At the rigid-ion Morse (force field) level, TiZrCaSrO6 (P4/n) (uniaxially strained by +2.4% along [110], zero transverse strain) shows an energy relative to the unstrained structure of 5.853 meV/atom and a σ (uniaxial, tension positive) of 5.906 GPa.

According to SevenNet-l3i5 (machine-learned potential), GaAl2As3 (I-4m2) (biaxially strained by +2% in the (110) plane) has an energy relative to the unstrained structure of 5.097 meV/atom and a half-trace of the in-plane stress tensor (compression negative) of 1.718 GPa.

At the MACE-MPA-0 (machine-learned potential) level, rock-salt NaF (Fm-3m) (+2% uniaxial strain along [110], other dimensions held) shows an energy relative to the unstrained structure of 1.251 meV/atom and a σ (uniaxial, tension positive) of 1.494 GPa.

At the r²SCAN level, wurtzite SiGe (+2.4% [11-20] uniaxial strain) shows an energy relative to the unstrained structure of 6.086 meV/atom and a σ (uniaxial, tension positive) of 3.741 GPa.

According to CHGNet 0.3.0 (machine-learned potential), ZnBaF4 (Cmc21) (-0.5% [100] uniaxial strain) has an energy relative to the unstrained structure of 0.089 meV/atom and a σ (uniaxial, tension positive) of -0.346 GPa.

At the SevenNet-0 (machine-learned potential) level, KB2C6 (Amm2) (+1.5% [010] uniaxial strain) shows an energy relative to the unstrained structure of 3.044 meV/atom and a σ (uniaxial, tension positive) of 4.682 GPa.

At the PET-OMat-S+D3(BJ) (machine-learned potential) level, zinc-blende HfC (F-43m) (+1.5% uniaxial strain along [001]) shows an energy relative to the unstrained structure of 0.793 meV/atom and a σ (uniaxial, tension positive) of 1.242 GPa.

At the PBEsol+D3 level, GaInSe2 (R3m) (biaxially strained by +1% in the (0001) plane) shows an energy relative to the unstrained structure of 1.296 meV/atom and a half-trace of the in-plane stress tensor (compression negative) of 0.914 GPa.

At the PBEsol level, Cu3Ba2YO7 (Pmmm) (-1% [100] uniaxial strain) shows an energy relative to the unstrained structure of 0.662 meV/atom and a σ (uniaxial, tension positive) of -1.328 GPa.

According to MEAM (force field), 6H-SiC (P63mc) (biaxially strained by +4.5% in the (0001) plane) has an energy relative to the unstrained structure of 58.07 meV/atom and a half-trace of the in-plane stress tensor (compression negative) of 12.85 GPa.

At the LDA level, VWS2Te2 (P3m1) (biaxially strained by +3% in the (0001) plane) (remark: doubtful: it includes the strain energy of another functional's geometry) shows an energy relative to the unstrained structure of 30.61 meV/atom.

According to PBE, SnSrO3 (P4/mbm) (biaxially strained by -0.8% in the (001) plane) has an energy relative to the unstrained structure of 1.534 meV/atom and a half-trace of the in-plane stress tensor (compression negative) of -2.012 GPa.

At the PET-OMat-S (machine-learned potential) level, a nanosheet of Bi2Br3I3 (in-plane uniaxial ε = +2.4%, ⊥ shortest lattice translation) shows an energy relative to the unstrained structure of 1.058 meV/atom and a uniaxial stress (tension positive) of 0.221 N/m.

At the PBE level, NiRb2Te2 (Immm) ([100], [010] shear strain component = +1.5%) shows an energy relative to the unstrained structure of 0.328 meV/atom and a τ_shear of 0.201 GPa.

At the PBEsol level, Sn2GeSi (R3m) (+2.4% biaxial strain in the (0001) plane) shows an energy relative to the unstrained structure of 12.14 meV/atom and a half-trace of the in-plane stress tensor (compression negative) of 2.726 GPa.

According to PET-MAD-S 1.6 (machine-learned potential), TiCu2Cs2Se4 (P42/mcm) (biaxially strained by -1% in the (001) plane) has an energy relative to the unstrained structure of 0.968 meV/atom and a half-trace of the in-plane stress tensor (compression negative) of -0.567 GPa.